Simulation summary

Compound & Symmetry & Method & Remark & Formation energy [eV per atom] & measured \\
\hline
WOs2Al & Fm-3m, cubic & DFT (PBEsol) & - & -0.13 & - \\
C15 HfW2 & Fd-3m, cubic & r2SCAN meta-GGA & - & -0.18 & - \\
trigonal GST-147 & - & DFT-LDA & - & -0.12 & formation enthalpy -135.32 kJ/mol (layered tetradymite-like, 298 K, silver-saturated, extrapolated from 455-505 K, EMF of galvanic cells) \\
magnesium silicon nitride (MgSiN2) & R3m, rhombohedral & DFT-LDA & - & -1.13 & - \\
TiNb2N3 & P-3m1, trigonal & PET-OMat-S (machine-learned potential) & - & -1.21 & - \\
FePt2NiSi2 & R-3m, rhombohedral & DFT-LDA & - & -0.26 & - \\
Cd2HgSeTe2 & I-4m2, tetragonal & PET-OMAD-S (machine-learned potential) & - & -0.34 & - \\
Cu2Al2SSe3 & C2, monoclinic & RPBE & doubtful: it includes the strain energy of another functional's geometry & -0.62 & - \\
GaAlAs2 & Ima2 & DFT-LDA & doubtful: it includes the strain energy of another functional's geometry & -0.39 & - \\
TaNbC2 & P4/mmm, tetragonal & DFT-LDA & - & -0.68 & - \\
CoMn2SnO6 & R3, rhombohedral & BLYP & - & -1.48 & - \\
TiSiC2 & P63mc, hexagonal & optB88-vdW & doubtful: it includes the strain energy of another functional's geometry & -0.20 & - \\
MgZnCd2F8 & Immm & DFT (PBEsol) & - & -2.52 & - \\
Au2C & P42/mnm & r2SCAN meta-GGA & doubtful: it includes the strain energy of another functional's geometry & 1.38 & - \\
CsKPb2Br6 & P4/mmm, tetragonal & PET-OMAD-S (machine-learned potential) & - & -1.34 & - \\
PtGeNi2Si4 & P2/m & DFT-LDA & - & -0.33 & - \\
In3GaSe2S2 & R3m & PBEsol+D3(BJ) & doubtful: it includes the strain energy of another functional's geometry & -0.53 & - \\
bismuth trifluoride (BiF3) & P63/mmc, hexagonal & DFT (PBE) & - & -2.38 & BiF3 (phase not stated): formation enthalpy -900 kJ/mol (298 K) \\
PbSn2 & P2 & DFT (PBEsol) & - & 0.02 & - \\
Ba2SrZr3O9 & Amm2, orthorhombic & SevenNet-l3i5 (machine-learned potential) & - & -3.22 & - \\
full-Heusler LiRhGa2 & - & r2SCAN meta-GGA & - & -0.58 & - \\
Zn2ScAl3O8 & R-3m, rhombohedral & DFT (PBE) & - & -2.68 & - \\
KS3Cl & R3m & DFT (PBEsol) & - & -0.37 & - \\
Ti2SiN4 & Cc, monoclinic & PET-OMat-S (machine-learned potential) & doubtful: it relaxed to a cell whose proportions differ from the given one's by over 8% & -1.17 & - \\